First-principles data

## Co_4 cluster on the hydroxylated (-111) surface of monoclinic HfO2 with 2.3 nm⁻² terminal OH and 2.3 nm⁻² bridging OH, most stable three-dimensional or standing geometry
r2SCAN+rVV10 results
shortest Co-Co distance in the cluster: 2.23 angstrom
d_min to surface O: 1.87 angstrom
total Bader charge of the cluster: 0.36 e
sum of the Hirshfeld spin moments of the cluster atoms: 6.5 μB
adhesion energy relative to the free cluster frozen in its supported geometry (positive = bound): 4.59 eV

## a 5-atom Co cluster on α-cristobalite SiO2(101) with 4.9 single silanols per nm², lowest flat-lying form
r2SCAN+rVV10 results
remark: may include a change of the surface itself; the flat form isn't level
shortest Co-Co distance in the cluster: 2.21 angstrom
d_min to surface O: 2.12 angstrom
total Bader charge of the cluster: 0.23 e
sum of the Hirshfeld spin moments of the cluster atoms: 10.9 μB
adhesion energy relative to the free cluster frozen in its supported geometry (positive = bound): 1.73 eV